Simulation summary

- the aqueous oxidation of the In-P bond of In(OH)2(H2O)-PH2 (a cluster model of InP) by H2O2, no further explicit waters, etchant at 1 mol/L, multistep oxidation: r²SCAN-D4/SMD//B3LYP-D4 (remark: this method missed its lab check; includes the metal's uptake of water; the metal may hold too few waters) product-complex free energy at 25 °C, referenced to the free reactants -319.4 kJ mol⁻¹
- homogeneous gas-phase protolytic reaction between Nb(NH2)F4 and NH3 producing Nb(NH2)2F3 and HF: transition-state theory with Eckart tunneling on ωB97M-V//ωB97X-D3(BJ) (remark: this method missed its lab check on rates) log10(k∞/k_coll) at 100 °C -12.3, log10(k∞/k_coll) at 200 °C -10.6, log10(k∞/k_coll) at 300 °C -9.4, log10(k∞/k_coll) at 400 °C -8.6
- gaseous AsH(OiPr)2⁻, doublet, anion of: diisopropoxyarsine: ωB97X-D3(BJ) lowest Hirshfeld spin population on one isopropoxo ligand 0.11, highest Hirshfeld spin population on one isopropoxo ligand 0.12
- tetragonal (P42/nmc) HfO2 with Sr on 3.12% of the cation sites and Nb on 6.25% of the cation sites, stress-free, one quasi-random Hf29Nb2SrO64 cell: r²SCAN (remark: not checked against measurements; the tetragonal cell is distorted, and is tetragonal only on average) min(apc, bpc, cpc) 5.091 Å, intermediate pseudocubic lattice constant 5.097 Å, largest of the three pseudocubic cell lengths 5.171 Å
- Mo substituting for Si at the Σ5 (310)[001] symmetric tilt grain boundary in fluorite CoSi2, most stable site, one solute atom per 0.89 nm²: r²SCAN nearest Si neighbour distance from the Mo solute 2.42 Å, nearest Co neighbour distance from the Mo solute 2.58 Å, net Bader charge of the Mo solute 0.48 e, Hirshfeld spin moment of the Mo solute 0.00 Bohr magnetons, V_Vor(Mo solute) 14.1 Å³
- rutile SnO2 in P42/mnm, Tc on Sn's site, charge +1, spin 1, about C2h symmetry, nucleus: Sn with 6 O at 2.05 to 2.13 Å, 3.2 Å from the atom with the most spin, mean of 2 alike: r²SCAN on HSE06 geometries local spin population from Voronoi analysis 0.017 electrons
- uncovered (0001) face of cobalt, Al atom (in C2H6Al; bonded to 2 C, and to 3 Co of the surface) of the adsorbed product of the step AlMe3 → AlMe2* + Me*, surface coverage 1.19 nm⁻²: r²SCAN+rVV10 (remark: the product may have lower forms) Al-C bond length (min) 1.97 Å, longest Al–C bond 1.98 Å, closest Al–Co contact distance to the surface 2.54 Å, longest Al–Co bond length to the surface 2.69 Å, Δz above the uppermost heavy atom of the adsorbate-free surface 2.2 Å
- amorphous In-Ga oxide (In:Ga = 1:2), O atom (bonded to 3 Ga at 1.84 to 1.98 Å), defect-free, quenched sample 4: LAK on r²SCAN geometries (remark: such values missed their lab check; a learned potential made the glass) ¹⁷O quadrupole coupling C_Q (eQV_zz/h) 5.32 MHz
- bare GaAs(110), C atom (bonded to 3 H and Al; one of 2 alike) of intact adsorbed AlMe2(OiPr), coverage 0.74 per nm²: r²SCAN ΔSCF on r²SCAN+rVV10 geometries (remark: not checked against measurements) ΔBE(C 1s) vs. C bonded to 3 H and Al in AlMe2(OiPr)(g) -1.36 eV, initial-state part of the C 1s shift (relative to C bonded to 3 H and Al in gaseous AlMe2(OiPr)) 0.19 eV, relaxation (final-state) contribution to the C 1s core-level shift relative to C bonded to 3 H and Al in gaseous (CH3)2AlOCH(CH3)2 -1.55 eV
- rutile GeO2 in P42/mnm, Ga on Ge's site next to a vacancy of O, charge -1, atom: O with 2 Ge at 1.86 to 1.87 Å and 1 Ga at 1.91 Å, 1.9 Å from the defect: PBEsol ΔSCF on r²SCAN geometries (remark: such values missed their lab check) O 1s binding energy shift with respect to the pristine bulk -0.55 eV
- a-In–Ga–Zn–O with cation ratio In:Ga:Zn = 2:1:3, O atom (bonded to 1 In and 2 Ga; 3.11 Å from the defect) at interstitial H (charge +1; as a hydroxyl; nearest metals Ga at 2.4 Å, Zn at 2.6 Å, Zn at 2.7 Å, In at 2.7 Å and Ga at 3.0 Å): r²SCAN (remark: not checked against measurements; a learned potential made the glass; without the cell's charged background, about 0.2 eV higher per unit of positive charge; with the core hole its sign may differ) initial-state O 1s core-level binding energy shift relative to the O average in the defect-free film 0.25 eV, initial-state O 1s core-level binding energy shift relative to the same atom in the defect-free structure 0.15 eV
- gas-phase dissociation Ti(OMe)4(SMe2) → Ti(OMe)4 + Me2S: B2GP-PLYP-D3(BJ)//ωB97X-D3(BJ) (remark: not checked against measurements) bond dissociation energy D_0 0.39 eV